Computed values

According to r2SCAN, LiIO4 (I-4) (no spin) has an energy of formation of -0.66 eV per atom.

At the HSE06 level, PbAs2O6 (P-31m, no. 162) shows an energy of formation of -1.28 eV per atom.

At the r2SCAN level, MgSr6H12Br2 (P-3, no. 147) shows an energy of formation of -0.88 eV per atom.

According to r2SCAN, Rb2NbO6As (P21/m, no. 11) has an energy of formation of -2.19 eV per atom.

At the r2SCAN level, GdWH8 (I4mm) shows an energy of formation of -0.18 eV per atom.

According to r2SCAN+rVV10, Cs2TlSbI6 (Fm-3m) has an energy of formation of -1.01 eV per atom.

According to r2SCAN, RhLiF4 (Cmmm, no. 65) has an energy of formation of -2.26 eV per atom.

At the r2SCAN+rVV10 level, CsGaO2 (I-42d) shows an energy of formation of -2.05 eV per atom.

According to PBEsol, InS (Fm-3m, no. 225) has an energy of formation of -0.45 eV per atom. Experiment gives InS (Pnnm) a formation enthalpy of -138.1 kJ/mol, or -0.7157 eV/atom (298.15 K).

At the r2SCAN+rVV10 level, GaNaTeS (Ima2, no. 46) shows an energy of formation of -0.86 eV per atom.

According to PBEsol, Pb2(BO3)F (P3m1) has an energy of formation of -1.87 eV per atom.

According to r2SCAN, SnTh2 (I4/mcm, no. 140) has an energy of formation of -0.51 eV per atom.